Calculations on a Re-on-Al antisite (Re_{Al}) in AlRe2 [I4/mmm, No. 139] with r2SCAN + dilute-defect thermodynamics (remark: not checked against measurements) yield an apparent activation energy of defect formation at 300 °C in the perfectly stoichiometric compound of 1.39 eV, an effective defect formation energy E_f,eff from the local Arrhenius slope of concentration at 300 °C, off-stoichiometric with 0.2 at.% excess Al of 2.77 eV and an effective defect formation energy E_f,eff from the local Arrhenius slope of concentration at 300 °C, off-stoichiometric with 0.2 at.% excess Re of 0.00 eV.